Calculated properties

compound & space group & theory & electron band mass [m_0] \\
\hline
C20H11ClN2O2 & P-1 & r2SCAN+rVV10 & 3.50 \\
trigonal AcCsO$_8$Se$_2$ & P$\bar{3}$ & DFT (r2SCAN) & 0.60 \\
monoclinic S$_3$ScTl$_3$ & P2$_1$/m & r2SCAN+rVV10 & 0.31 \\
orthorhombic Cl$_7$Li$_3$Mn$_2$ & Cmc2$_1$ & r2SCAN+U & 3.80 \\
monoclinic IK$_2$Na$_2$O$_6$ & C2/m & DFT (r2SCAN) & 15.00 \\
monoclinic Cl$_4$F$_2$Rb$_2$W & C2/m & r2SCAN+U+rVV10 & 25.00 \\
PHF2 & P212121 & r2SCAN+rVV10 & 0.84 \\
Cs2ZnPH & P21/m & r2SCAN+rVV10 & 0.68 \\
orthorhombic La$_2$Mg$_3$P$_6$Si & Pnma & DFT (r2SCAN) & 0.59 \\
monoclinic Ba$_2$SSe$_3$Si & P2$_1$/m & r2SCAN+rVV10 & 0.87 \\
monoclinic BiGaTe$_3$ & P2$_1$/m & r2SCAN+rVV10 & 0.23 \\
tetragonal BeMgSe$_2$ & I$\bar{4}$2d & DFT (r2SCAN) & 0.39 \\